Calculated properties

cubic W3MnNi2C (Fd-3m) was studied in DFT (PBE), where its formation energy from the elements equals -0.1 eV/atom.
monoclinic In2AlBAs4 (Cm) was studied in DFT (PBEsol), where its formation energy from the elements equals 0.0 eV/atom.
cubic Mn3SnC (Pm-3m) was studied in SevenNet-l3i5 (machine-learned potential), where its formation energy from the elements equals -0.1 eV/atom.
monoclinic LaAlTa2O8 (C2) was studied in revPBE (remark: doubtful: it includes the strain energy of another functional's geometry), where its formation energy from the elements equals -2.8 eV/atom.
monoclinic CdPb3TeSe3 (Cm) was studied in DFT (PBE), where its formation energy from the elements equals -0.5 eV/atom.
rhombohedral ReAg2Cl6 (R-3) was studied in r2SCAN+rVV10 (remark: not the ground state), where its formation energy from the elements equals -0.8 eV/atom.
monoclinic Ga4B2N3Sb3 (Cm) was studied in rSCAN (remark: doubtful: it includes the strain energy of another functional's geometry), where its formation energy from the elements equals 0.1 eV/atom.
Within DFT (PBE), monoclinic In3GaAlAs5 (Cm) is found to have a formation energy from the elements of -0.3 eV/atom.
MgHgSe2 (P3m1) was studied in DFT (PBE), where its formation energy from the elements equals -0.7 eV/atom.
trigonal In4AsSb3 (P3m1) was studied in PBE+D3(BJ), where its formation energy from the elements equals 0.0 eV/atom.
tetragonal Li3Ag (I4/mmm) was studied in PW91, where its formation energy from the elements equals -0.2 eV/atom.
cubic GaB3P4 (P-43m) was studied in DFT (PBE), where its formation energy from the elements equals -0.2 eV/atom.
tetragonal SnMgO2 (P4mm) was studied in r2SCAN+D3(BJ), where its formation energy from the elements equals -2.0 eV/atom.
Within PBEsol+D3(BJ), Zn2SSe (P3m1) is found to have a formation energy from the elements of -0.7 eV/atom.
trigonal EuCd2PSb (P3m1) was studied in DFT (PBEsol), where its formation energy from the elements equals -0.5 eV/atom.
Within r2SCAN meta-GGA, cubic lithium thioantimonate (I-43m) is found to have a formation energy from the elements of -0.9 eV/atom.
orthorhombic ScTaH2 (Pmmm) was studied in DFT (PBE) (remark: doubtful: it includes the strain energy of another functional's geometry), where its formation energy from the elements equals -0.3 eV/atom.
In the lab, AuSn4 (η, Aea2) shows a formation enthalpy of -38.7 kJ/mol (273 K). Within PET-MAD-S 1.6 (machine-learned potential), eta-AuSn4 (Ccce) is found to have a formation energy from the elements of 0.0 eV/atom.
Within PBE+U, monoclinic Na2Li4Cr2O7 (C2) is found to have a formation energy from the elements of -2.0 eV/atom.
Within r2SCAN meta-GGA, trigonal Pb2GeGa5 (P3m1) is found to have a formation energy from the elements of 0.1 eV/atom.
Within DFT (PBE), Sc2AlGaP4 (P4/mmm) is found to have a formation energy from the elements of -0.8 eV/atom.
Within rev-vdW-DF2, monoclinic ScInAl4N6 (Cm) is found to have a formation energy from the elements of -1.4 eV/atom.
Cd6SnSe7 (I4/mmm) was studied in DFT (PBE), where its formation energy from the elements equals -0.5 eV/atom.
Within optB88-vdW, tetragonal W2MoV3Si3 (I4mm) (remark: doubtful: it includes the strain energy of another functional's geometry) is found to have a formation energy from the elements of -0.1 eV/atom.
Within DFT-LDA, WRh (P-6m2) is found to have a formation energy from the elements of -0.1 eV/atom.
rhombohedral YSc2In2N5 (R3m) was studied in rSCAN (remark: doubtful: it includes the strain energy of another functional's geometry), where its formation energy from the elements equals -1.2 eV/atom.
orthorhombic CuCrTiSe4 (Ima2) was studied in MACE-MPA-0 (machine-learned potential) (remark: doubtful), where its formation energy from the elements equals -0.7 eV/atom.
As measured, Y2O3 (cubic, Ia-3) has a formation enthalpy of -455.4 kcal/mol (298 K). Within DFT (PBE), monoclinic yttrium(III) oxide (P21/m) is found to have a formation energy from the elements of -3.5 eV/atom.
rhombohedral GePbCSn (R3m) was studied in DFT-LDA, where its formation energy from the elements equals 0.9 eV/atom.
Within PET-MAD-S 1.6 (machine-learned potential), rhombohedral Ti5W3C4 (R3m) is found to have a formation energy from the elements of -0.5 eV/atom.
Within rev-vdW-DF2, orthorhombic tungsten tetraboride (Immm) (remark: doubtful: it includes the strain energy of another functional's geometry) is found to have a formation energy from the elements of -0.1 eV/atom.
monoclinic Cd6S5Se (Cm) was studied in MACE-MPA-0 (machine-learned potential), where its formation energy from the elements equals -0.6 eV/atom.